DFT results

β-BiI
functional: rev-vdW-DF2
density: 6.88 g/cm³
energy above competing phases: 16 meV/atom

rhombohedral Li4Mg2ON2 (R3m, rhombohedral)
functional: r²SCAN+rVV10
density: 2.06 g/cm³
energy above competing phases: 130 meV/atom
cohesive energy: 3.59 eV/atom

tetragonal LaAcO2 (P4/mmm, tetragonal)
functional: r2SCAN
density: 9.09 g/cm³
energy above competing phases: 144 meV/atom
cohesive energy: 6.19 eV/atom
states at Fermi level: 0.51 per eV per atom

hexagonal TaSb (P-6m2, hexagonal)
functional: r²SCAN+rVV10
density: 12.09 g/cm³
energy above competing phases: 221 meV/atom
cohesive energy: 5.56 eV/atom
states at Fermi level: 0.14 per eV per atom

B2 CsF
functional: r2SCAN
density: 5.25 g/cm³
energy above competing phases: 72 meV/atom
cohesive energy: 3.56 eV/atom
experiment: CsF (Fm-3m): density 4.64 g/cm³ (single crystal), cohesive energy 169 kcal/mol (six-coordinate structure)

orthorhombic NaSn2F5 (Ccce, orthorhombic)
functional: r²SCAN+rVV10
density: 4.70 g/cm³
energy above competing phases: 28 meV/atom
cohesive energy: 4.15 eV/atom
experiment: NaSn2F5 (tetragonal): density 4.24 g/cm³ (293 K)

monoclinic K2TeO3 (P2_1/c, monoclinic)
functional: r²SCAN+rVV10
density: 3.74 g/cm³
cohesive energy: 3.83 eV/atom

rhombohedral InTiS2 (R-3m, rhombohedral)
functional: r2SCAN
density: 4.38 g/cm³
energy above competing phases: 18 meV/atom
states at Fermi level: 0.53 per eV per atom